Simulation summary

At the DFT (PBEsol) level, ZrTaN2 in P-6m2 (in the unit cell of ZrMoN2) shows a density of states within about 0.2 eV of the Fermi energy of 0.448 states/eV per atom and an average Fermi velocity of 6.219 10⁵ m/s.
At the DFT (PBEsol) level, MoCSi in I4mm (biaxially strained by +3% in the (001) plane) shows a density of states within about 0.2 eV of the Fermi energy of 0.447 states/eV per atom, an average Fermi velocity of 4.056 10⁵ m/s, an E_strain of 23.45 meV per atom and a mean in-plane stress σ∥ (positive = tensile) of 10.34 GPa.
At the DFT (PBEsol) level, HfNi4Sn in F-43m ((001) plane strained biaxially by +2%, remaining dimensions unchanged) shows a density of states within about 0.2 eV of the Fermi energy of 0.912 states/eV per atom, an E_strain of 12.52 meV per atom and a mean in-plane stress σ∥ (positive = tensile) of 7.438 GPa.
According to AM05, 2H-Ag has a density of states within about 0.2 eV of the Fermi energy of 0.294 states/eV per atom and an average Fermi velocity of 13.09 10⁵ m/s.
According to LDA (VWN), HfOTe in P3m1 has a density of states within about 0.2 eV of the Fermi energy of 0.296 states/eV per atom and an average Fermi velocity of 3.188 10⁵ m/s.
According to DFT (PBE), FeCoPdNi in Pmmm (remark: doubtful) has a density of states within about 0.2 eV of the Fermi energy of 0.785 states/eV per atom.
According to r2SCAN meta-GGA, W3Re in Immm (+1.6% [010] uniaxial strain, lateral dimensions fixed) has a density of states within about 0.2 eV of the Fermi energy of 0.592 states/eV per atom, an average Fermi velocity of 6.382 10⁵ m/s, an E_strain of 6.777 meV per atom and a tension-positive uniaxial stress of 8.569 GPa.
At the DFT (PBEsol) level, CrB-type CaSi (pressurized to 6 GPa) shows a density of states within about 0.2 eV of the Fermi energy of 0.457 states/eV per atom and a melting point of 1807 K. When CaSi (Cmcm) at ambient pressure is measured, the melting point is 1324 °C.
According to r2SCAN meta-GGA, Ni has a density of states within about 0.2 eV of the Fermi energy of 1.276 states/eV per atom, an average Fermi velocity of 3.451 10⁵ m/s, a spin polarization P close to the Fermi level of -77.49 % and a largest local magnetic moment (spin contribution) of 0.716 μ_B. In experiments on it, the ordered moment is 0.6 μB (fcc, for Ni, 0 K, neutron diffraction).
At the PBE+D3(BJ) level, SbAs7 in Pm (+1.5% biaxial strain in the (100) plane, other dimensions held) shows a density of states within about 0.2 eV of the Fermi energy of 0.098 states/eV per atom, an E_strain of 3.684 meV per atom and a mean in-plane stress σ∥ (positive = tensile) of 1.698 GPa.
According to DFT-LDA, B2 MgAg has a density of states within about 0.2 eV of the Fermi energy of 0.274 states/eV per atom and an average Fermi velocity of 13.17 10⁵ m/s.
According to DFT (PBE), FeCoNi2B4 in Pmm2 (shear strain of +1.5% between the [100] and [010] directions) has a density of states within about 0.2 eV of the Fermi energy of 0.451 states/eV per atom, a spin polarization P close to the Fermi level of 3.02 %, a largest local magnetic moment (spin contribution) of 1.224 μ_B, an E_strain of 0.842 meV per atom and a tangential stress of 2.253 GPa.
At the PBE+rVV10L level, ZrMoP2 in Imm2 (+0.5% uniaxial strain along [001]) shows a density of states within about 0.2 eV of the Fermi energy of 0.287 states/eV per atom, an E_strain of 0.227 meV per atom and a tension-positive uniaxial stress of 0.888 GPa.
According to WC, ZrN in Fm-3m (on the lattice of TiN) has a density of states within about 0.2 eV of the Fermi energy of 0.256 states/eV per atom and an average Fermi velocity of 12.30 10⁵ m/s.
At the DFT (PBEsol) level, IrCoNi2Si4 in Pm (-1.5% biaxial strain in the (001) plane) shows a density of states within about 0.2 eV of the Fermi energy of 0.348 states/eV per atom, an E_strain of 6.108 meV per atom and a mean in-plane stress σ∥ (positive = tensile) of -5.195 GPa.
At the DFT (PBE) level, ZrTiH2 in Pmmm shows a density of states within about 0.2 eV of the Fermi energy of 0.577 states/eV per atom and an average Fermi velocity of 2.916 10⁵ m/s.